First-principles data

an isolated pair of neutral Ti and Nb atoms (lowest electronic state found, spin-unrestricted) was studied in scalar-relativistic MP2 (remark: less sure, as one determinant describes the pair poorly; unlike r2SCAN's), where its net number of unpaired spins (1.8 Å apart) equals 1. Within scalar-relativistic r2SCAN, an isolated system of one neutral chlorine atom and one neutral yttrium atom (different orbitals for different spins, lowest state found) is found to have a net number of unpaired spins (1.2 Å apart) of 4, a net number of unpaired spins (1.3 Å apart) of 2, a net number of unpaired spins (1.4 Å apart) of 0.00, a net number of unpaired spins (1.5 Å apart) of 0.00, a net number of unpaired spins (1.6 Å apart) of 0.00 and a net number of unpaired spins (1.8 Å apart) of 0.00. an isolated system of one neutral aluminum atom and one neutral rubidium atom (different orbitals for different spins, lowest state found) was studied in scalar-relativistic r2SCAN, where its net number of unpaired spins (0.5 Å apart) equals 0.00, its net number of unpaired spins (0.6 Å apart) equals 4, its net number of unpaired spins (0.9 Å apart) equals 2, its net number of unpaired spins (1 Å apart) equals 2, its net number of unpaired spins (1.1 Å apart) equals 2 and its net number of unpaired spins (1.2 Å apart) equals 2. an isolated system of one neutral helium atom and one neutral vanadium atom (different orbitals for different spins, lowest state found) was studied in scalar-relativistic r2SCAN, where its net number of unpaired spins (0.25 Å apart) equals 1, its net number of unpaired spins (0.3 Å apart) equals 1, its net number of unpaired spins (0.35 Å apart) equals 1, its net number of unpaired spins (0.4 Å apart) equals 1, its net number of unpaired spins (0.45 Å apart) equals 1 and its net number of unpaired spins (0.6 Å apart) equals 3. Within scalar-relativistic ωB97M-V, an isolated system of one neutral zinc atom and one neutral tantalum atom (different orbitals for different spins, lowest state found) (remark: unlike r2SCAN's) is found to have a net number of unpaired spins (2 Å apart) of 3, a net number of unpaired spins (2.2 Å apart) of 3, a net number of unpaired spins (2.4 Å apart) of 3 and a net number of unpaired spins (2.6 Å apart) of 3. an isolated system of one neutral ruthenium atom and one neutral iridium atom (different orbitals for different spins, lowest state found) was studied in scalar-relativistic r2SCAN, where its net number of unpaired spins (1.5 Å apart) equals 1, its net number of unpaired spins (1.6 Å apart) equals 1 and its net number of unpaired spins (2 Å apart) equals 5. an isolated system of one neutral nickel atom and one neutral niobium atom (different orbitals for different spins, lowest state found) was studied in scalar-relativistic ωB97M-V (remark: unlike r2SCAN's), where its net number of unpaired spins (0.6 Å apart) equals 3. an isolated pair of neutral S and Sc atoms (lowest electronic state found, spin-unrestricted) was studied in scalar-relativistic PBE0 (remark: unlike r2SCAN's), where its net number of unpaired spins (0.4 Å apart) equals 3 and its net number of unpaired spins (1.2 Å apart) equals 1. an isolated system of one neutral helium atom and one neutral nickel atom (different orbitals for different spins, lowest state found) was studied in scalar-relativistic r2SCAN, where its net number of unpaired spins (1.2 Å apart) equals 0.00, its net number of unpaired spins (1.5 Å apart) equals 2, its net number of unpaired spins (1.6 Å apart) equals 2, its net number of unpaired spins (1.8 Å apart) equals 2, its net number of unpaired spins (2 Å apart) equals 2 and its net number of unpaired spins (2.2 Å apart) equals 2. Within scalar-relativistic LDA, an isolated system of one neutral chromium atom and one neutral niobium atom (different orbitals for different spins, lowest state found) (remark: unlike r2SCAN's) is found to have a net number of unpaired spins (0.4 Å apart) of 1. Within scalar-relativistic Hartree-Fock, an isolated system of one neutral lutetium atom and one neutral hafnium atom (different orbitals for different spins, lowest state found) (remark: unlike r2SCAN's) is found to have a net number of unpaired spins (0.4 Å apart) of 3, a net number of unpaired spins (0.45 Å apart) of 3, a net number of unpaired spins (0.8 Å apart) of 1, a net number of unpaired spins (0.9 Å apart) of 3, a net number of unpaired spins (1.4 Å apart) of 5 and a net number of unpaired spins (1.5 Å apart) of 5. Within scalar-relativistic r2SCAN, an isolated pair of neutral Mn and La atoms (lowest electronic state found, spin-unrestricted) (remark: spin-contaminated, so the true ground state's may differ) is found to have a net number of unpaired spins (0.4 Å apart) of 0.00, a net number of unpaired spins (0.45 Å apart) of 0.00 and a net number of unpaired spins (2 Å apart) of 2. an isolated system of one neutral calcium atom and one neutral mercury atom (different orbitals for different spins, lowest state found) was studied in scalar-relativistic r2SCAN, where its net number of unpaired spins (1.3 Å apart) equals 2, its net number of unpaired spins (1.4 Å apart) equals 2, its net number of unpaired spins (1.5 Å apart) equals 2, its net number of unpaired spins (1.6 Å apart) equals 2, its net number of unpaired spins (1.8 Å apart) equals 2 and its net number of unpaired spins (2 Å apart) equals 2. an isolated system of one neutral chlorine atom and one neutral lutetium atom (different orbitals for different spins, lowest state found) was studied in scalar-relativistic r2SCAN, where its net number of unpaired spins (1.5 Å apart) equals 0.00, its net number of unpaired spins (1.6 Å apart) equals 0.00, its net number of unpaired spins (1.8 Å apart) equals 0.00 and its net number of unpaired spins (2 Å apart) equals 0.00. an isolated system of one neutral niobium atom and one neutral rhenium atom (different orbitals for different spins, lowest state found) was studied in scalar-relativistic r2SCAN, where its net number of unpaired spins (1.5 Å apart) equals 0.00, its net number of unpaired spins (1.6 Å apart) equals 0.00 and its net number of unpaired spins (1.8 Å apart) equals 0.00. an isolated system of one neutral fluorine atom and one neutral hafnium atom (different orbitals for different spins, lowest state found) was studied in scalar-relativistic r2SCAN (remark: spin-contaminated, so the true ground state's may differ), where its net number of unpaired spins (0.8 Å apart) equals 1. Within scalar-relativistic r2SCAN, an isolated system of one neutral neon atom and one neutral hafnium atom (different orbitals for different spins, lowest state found) is found to have a net number of unpaired spins (0.25 Å apart) of 0.00, a net number of unpaired spins (0.3 Å apart) of 0.00, a net number of unpaired spins (0.35 Å apart) of 0.00, a net number of unpaired spins (0.4 Å apart) of 0.00, a net number of unpaired spins (0.45 Å apart) of 0.00 and a net number of unpaired spins (0.5 Å apart) of 0.00. Within scalar-relativistic LDA, an isolated system of one neutral hydrogen atom and one neutral barium atom (different orbitals for different spins, lowest state found) (remark: unlike r2SCAN's) is found to have a net number of unpaired spins (0.05 Å apart) of 1 and a net number of unpaired spins (0.07 Å apart) of 1. an isolated system of one neutral bromine atom and one neutral rhenium atom (different orbitals for different spins, lowest state found) was studied in scalar-relativistic MP2 (remark: less sure, as one determinant describes the pair poorly; unlike r2SCAN's), where its net number of unpaired spins (2.2 Å apart) equals 6. an isolated system of one neutral sodium atom and one neutral rubidium atom (different orbitals for different spins, lowest state found) was studied in scalar-relativistic CCSD(T) (remark: unlike r2SCAN's), where its net number of unpaired spins (0.8 Å apart) equals 0.00. Within scalar-relativistic PBE0, an isolated system of one neutral titanium atom and one neutral cesium atom (different orbitals for different spins, lowest state found) (remark: unlike r2SCAN's) is found to have a net number of unpaired spins (0.4 Å apart) of 3 and a net number of unpaired spins (1.5 Å apart) of 3. Within scalar-relativistic r2SCAN, an isolated pair of neutral Be and Al atoms (lowest electronic state found, spin-unrestricted) is found to have a net number of unpaired spins (1.2 Å apart) of 3, a net number of unpaired spins (1.3 Å apart) of 3, a net number of unpaired spins (1.4 Å apart) of 3, a net number of unpaired spins (1.5 Å apart) of 3, a net number of unpaired spins (1.6 Å apart) of 3 and a net number of unpaired spins (1.8 Å apart) of 3. an isolated pair of neutral Ca and Fe atoms (lowest electronic state found, spin-unrestricted) was studied in scalar-relativistic CCSD(T) (remark: unlike r2SCAN's), where its net number of unpaired spins (2 Å apart) equals 4. Within scalar-relativistic Hartree-Fock, an isolated pair of neutral Te and Ir atoms (lowest electronic state found, spin-unrestricted) (remark: unlike r2SCAN's) is found to have a net number of unpaired spins (0.6 Å apart) of 3, a net number of unpaired spins (1.4 Å apart) of 3 and a net number of unpaired spins (1.8 Å apart) of 3.